First-principles data

Task: estimate the PBE0-1/3 result for NiZrF6 [Fm-3m, no. 225] ((001) in-plane biaxial strain of +0.75%).
Answer: net magnetization 0.25 μ_B/atom

Q: What does PBEsol give for KRb3Cl4F4 [Amm2, no. 38]?
A: The shear sound speed (polycrystalline) is 1.722 km/s and the Debye temperature (elastic) is 200.0 K.